Simulation summary

crystal; symmetry; system; method; remark; result
CaMgIn; P31m; neutral Mg vacancy, 27-atom cell; HSEsol; -; mean density of states in a window of roughly ±0.4 eV centred on EF 0.517 states/eV per atom
cubic I1 K2 O6 Y1; Fm-3m, cubic; (110) surface, 8.7 Å thick film; PBEsol; -; ionization energy 5.47 eV
LiLa2ReO6; P21/c; neutral Re vacancy, 40-atom cell; MS0; -; "total magnetic moment per cell 1 μB; maximum local spin moment 0.304 μB"
rhombohedral Bi2 Ge1 S4; R-3m, rhombohedral; sheet, 1L; rVV10; -; ionization energy 6.35 eV
tetragonal Co6 Mo1 Pt6 Ti2 W1; I-42m, tetragonal; -; EAM (force field); -; "transverse sound velocity vt of the polycrystalline aggregate 2.057 km/s; Debye temperature ΘD from the average sound velocity 286.8 K"
monoclinic Fe2 Ni1 Pt2 Si2; Cm, monoclinic; -; HSE06; doubtful: the cell and its end members may not have kept one structure; energy of mixing ΔE_mix (reference states: Pt2Ni3Si2 and Pt2Fe3Si2, both in space group C2/m) -15.46 meV per atom
PbSnTe2; -; (11-20) film, about 9 Å thick ({110} on the underlying cubic axes), with S for the outermost Te; rev-vdW-DF2; -; calculated smallest direct gap 0.905 eV
Al6 Cu3 Ir1; -; (11-20) film, about 8 Å thick, with titanium in place of the outermost aluminum; r2SCAN; -; magnetic moment per atom 0.24 μB per atom
monoclinic Al7 In1 N8; Pm, monoclinic; Si_N center (site 5 of 8), substituted fraction x = 1/16; r2SCAN; -; ΔE_sub 8.84 eV
monoclinic strontium tungsten oxide; P2/c, monoclinic; -; PBEsol; -; average volume per atom 13.7 Å³/atom
monoclinic Hf1 Mo1 N6 Ti4; C2/m, monoclinic; (110) surface, 8.6 Å thick film; r2SCAN; -; WF 3.00 eV
orthorhombic Co1 La1 Sr1; Cmcm, orthorhombic; (001) surface, 9.8 Å thick film; r2SCAN+SOC; -; mean density of states in a window of roughly ±0.2 eV centred on EF 0.900 states/eV per atom
trigonal Ca2 Pd6 Sn1; P-3m1, trigonal; -; r2SCAN; -; E_form -0.62 eV per atom
rhombohedral tantalum disulphide; R-3m, rhombohedral; Sc_Ta center, substituted fraction x = 1/8; r2SCAN+D3(BJ); -; mean density of states in a window of roughly ±0.4 eV centred on EF 0.397 states/eV per atom
trigonal Cd2 Hg1 Se2 Te1; P3m1, trigonal; Sb_Te center, substituted fraction x = 1/4; r2SCAN; -; ΔE_sub 0.99 eV
cubic Cu1 Pt1 Sb1; F-43m, cubic; -; BLYP; -; "mean density of states in a window of roughly ±0.2 eV centred on EF 0.468 states/eV per atom; average band velocity magnitude at EF 8.595 10⁵ m/s"
VMoP2; P-3m1; (10-10) surface, 5.4 Å film; PBEsol; -; mean density of states in a window of roughly ±0.2 eV centred on EF 0.702 states/eV per atom
trigonal Ag3 Pd2 Pt1; P-3m1, trigonal; Cu_Pd center (next to 6 Ag and 6 Pd), 8.33% Cu substitution; PBEsol; doubtful; mean density of states in a window of roughly ±0.4 eV centred on EF 0.631 states/eV per atom
tetragonal Nb1 Ta4; I4/m, tetragonal; (001) surface, 8.2 Å thick film; HSE06; -; calculated Eg 0.00 eV
AgNCO; P21/m; Sb substituting for O, 1 in 8; r2SCAN+rVV10; -; total magnetic moment per cell 1 μB
3C-metallic silver; -; (311) surface, 8.6 Å thick film; r2SCAN+SOC; -; mean density of states in a window of roughly ±0.2 eV centred on EF 0.304 states/eV per atom
monoclinic Se5 Y6 Zn1; C2/m, monoclinic; neutral V_Se center (site 2 of 3), 36-atom cell, chemical potentials of the pure elements; MACE-MPA-0 (machine-learned potential); -; ΔEf 4.09 eV
MgLaPd2Al; P4/nmm; (100) surface, 12.8 Å film; r2SCAN+rVV10; -; mean density of states in a window of roughly ±0.2 eV centred on EF 0.619 states/eV per atom
trigonal Al3 Cu1 Ge2 Y3; P31m, trigonal; -; r2SCAN; -; mean density of states in a window of roughly ±0.4 eV centred on EF 0.382 states/eV per atom